compound & system & method & remark & E_seg vs. substitutional solute in bulk NiSi (E_seg < 0: segregation favored) [eV] \\
\hline
substitutional Zn on Si sites at the (110) twin boundary of MnP-type NiSi & substituting for Si 3.3 Å from the boundary plane, one solute atom per 0.68 nm² & r2SCAN & not checked against measurements & 0.02 \\